Si(100)-(2×1), with one Cl on each dimer atom, etch step (*Ge)2SiCl2 + Cl2(g) → (*Ge)SiCl3 + *GeCl (Cl2 breaking the Si-Ge back bond; once the site has reacted with 1 Cl2; Ge in place of two of the site's Si neighbours), 1.18 nm² cell
functional: RPBE//r2SCAN+rVV10
remark: not checked against measurements; includes the strain of a crowded layer
E_ads of the reactant prior to reaction (more negative = stronger binding): 0.11 eV
reaction energy with the separated reactants as the zero of energy: -1.37 eV